First-principles data

We ran LDA on Mg5LaAg4 (P4/mmm) and found that its D(E) averaged from about 0.2 eV below to about 0.2 eV above EF is 0.468 states/eV per atom. When Nb5W4 (I4/mmm) is calculated with SevenNet-l3i5 (machine-learned potential), the lowest optical-branch frequency at the BZ center (negative for an imaginary mode) is 85.93 cm⁻¹. When Ta2Nb5(110) surface (I4/mmm) (thickness t = 4.6 Å) is calculated with GGA-PBEsol, the surface formation energy is 2.42 J/m2. We ran HSE03 on the (100) surface of Th2Pd2In (P4/mbm) (7.8 Å film) and found that its calculated band gap is 0.00 eV. When WRuNi2(100) surface (I-4m2) (thickness t = 3.7 Å) is calculated with PET-OMat-S (machine-learned potential), the surface formation energy is 2.65 J/m2. We ran r²SCAN on the (100) surface of MgCd2Hg2Te5 (Imm2) (9.2 Å film) and found that its E_vac − E_VBM is 5.45 eV. When RhPt5 (Cmmm) is calculated with r²SCAN, the D(E) averaged from about 0.2 eV below to about 0.2 eV above EF is 1.779 states/eV per atom. When Ta5W3 (Im-3m) is calculated with PET-MAD-S 1.6 (machine-learned potential), the bulk modulus K is 172 GPa. When ZnIr2Sn2(11-20) surface (P-3m1) (thickness t = 8.7 Å) is calculated with r²SCAN, the mean nearest-neighbour distance is 2.641 angstrom, the slab thickness between the outermost nuclei is 6.772 angstrom and the smallest interatomic separation is 2.576 angstrom. When Al3BAs2P2 (Cm) is calculated with GFN1-xTB (tight binding), the G_Hill is 40.88 GPa, the VRH-averaged elastic modulus E is 105.1 GPa, the highest Γ-point phonon frequency of the simulation cell is 541.2 cm⁻¹, the mixing enthalpy with respect to Cm Al3BAs4 and Cm Al3BP4 is -73.78 meV/atom, the Poisson's ratio νH in the Hill approximation is 0.286 and the estimated Vickers hardness (empirical correlation) is 6.173 GPa. We ran LDA on the neutral iridium vacancy (V(Ir)) (site 1 of 2) in ZrTaIr6 (P4/mmm) (32-atom supercell) and found that its D(E) averaged from about 0.4 eV below to about 0.4 eV above EF is 0.626 states/eV per atom. We ran HSE06 on the neutral copper vacancy (V(Cu)) (next to 5 Ag and 7 Cu) in Ag3Cu4 (P1) (Cu-rich limit, 35-atom supercell) (remark: doubtful: it includes the strain energy of another functional's geometry) and found that its E_f is 0.81 eV. We ran r²SCAN on Ca2CdAg (P4/mmm) and found that its atomic volume is 26.4 Å3/atom. When Co8Fe3Ru3Ni2 (Fmm2) is calculated with GGA-PBEsol, the D(E) averaged from about 0.4 eV below to about 0.4 eV above EF is 1.472 states/eV per atom, the spin polarisation near the Fermi level is -5.18 % and the highest spin moment of any atom is 2.482 Bohr magnetons. We ran r²SCAN on substitutional niobium on the aluminum site (Nb(Al)) in perovskite Ti3AlC (doped with 14.3% niobium) and found that its a is 4.180 angstrom, its mean dopant-site bond length (CN = 12) is 2.950 angstrom and its lattice volume change on a per-atom basis is 0.968 %. We ran r²SCAN on the neutral iron vacancy (V(Fe)) in Fe2GaSi (P4/mmm) (32-atom supercell) (remark: doubtful) and found that its average outward movement of the atoms coordinating the defect site is 0.008 angstrom and its max. displacement of host atoms is 0.176 angstrom. We ran PET-OMat-S+D3(BJ) (machine-learned potential) on substitutional copper on the magnesium site (Cu(Mg)) (site 2 of 2) in Mg2SiO4 (P-3m1) (sublattice concentration 1/12) and found that its energy of substitution is 5.33 eV. We ran HISS on a film, in (100) orientation, of SrMnRhGe2 (about 8 Å thick, with copper in place of the outermost manganese) and found that its D(E) averaged from about 0.2 eV below to about 0.2 eV above EF is 0.311 states/eV per atom, its spin polarisation near the Fermi level is 16.85 % and its highest spin moment of any atom is 4.056 Bohr magnetons. We ran HSE12s on ordered Mg0.2Cd0.8S(11-20) surface (R3m) (thickness t = 8.2 Å) and found that its calculated band gap is 2.97 eV. We ran HSE06 on La3As2S(010) surface (Immm) (thickness t = 9.0 Å) and found that its work function φ is 2.81 eV. When the (001) surface of Al2GeO5 (Cmcm) (4.7 Å film) is calculated with SCAN, the calculated smallest direct gap is 3.177 eV. When Ba6Au3Sb2As (Immm) is calculated with GGA-PBEsol (remark: doubtful), the orientationally averaged electronic relative permittivity εr,∞ is 21.36 and the isotropically averaged refractive index n(λ → ∞) is 4.621. We ran r²SCAN on Ti6C5O (C2/m) and found that its a is 5.291 angstrom, its b is 9.159 angstrom, its lattice parameter c is 5.287 angstrom, its mass density is 4.997 g/cc, its mean nearest-neighbour distance is 2.124 angstrom and its conventional unit cell angle β is 109.6 degrees. When Y4ScSe4(110) surface (I4/m) (thickness t = 12.3 Å) is calculated with r²SCAN, the surface formation energy is 0.82 J/m2. When substitutional barium on the potassium site (Ba(K)) in beta-KP2SbSe6 (sublattice concentration 1/4) is calculated with GGA-PBEsol, the energy of substitution is -1.35 eV. We ran r²SCAN on Rb2Sr4Bi2O9F (P1) (near pair) and found that its closest separation of the F atom pair is 3.169 angstrom. When a film, in (100) orientation, of CaFeC (slab thickness of about 12 Å, indexed in the ordered cell, Ca atoms nearest the surface replaced with Y) is calculated with r²SCAN, the D(E) averaged from about 0.2 eV below to about 0.2 eV above EF is 0.623 states/eV per atom. When the neutral palladium vacancy (V(Pd)) (site 4 of 7) in Pd14CuBi (Amm2) (32-atom supercell) is calculated with BEEF-vdW, the D(E) averaged from about 0.4 eV below to about 0.4 eV above EF is 1.325 states/eV per atom. When YPd5Ga (P4/mmm) is calculated with MS-B86bl, the D(E) averaged from about 0.4 eV below to about 0.4 eV above EF is 0.490 states/eV per atom. We ran r2SCAN+D3(BJ) on ordered InTe0.25Se0.5S0.25 (Pm) and found that its a is 7.003 angstrom, its b is 4.063 angstrom, its lattice parameter c is 8.949 angstrom, its mass density is 5.252 g/cc, its mean nearest-neighbour distance is 2.627 angstrom and its conventional unit cell angle β is 105.3 degrees. When Zr3IrGa5(10-10) surface (P-62m) (thickness t = 17.2 Å) is calculated with HSE06, the D(E) averaged from about 0.2 eV below to about 0.2 eV above EF is 0.233 states/eV per atom. When Si substituting for Al (next to 6 Al and 8 Ru) in Ru3PtAl4 (Pmmm) (1 in 16) is calculated with r²SCAN, the a is 3.032 angstrom, the b is 4.189 angstrom, the lattice parameter c is 8.407 angstrom, the mean dopant-site bond length (CN = 14) is 2.743 angstrom and the lattice volume change on a per-atom basis is -0.613 %.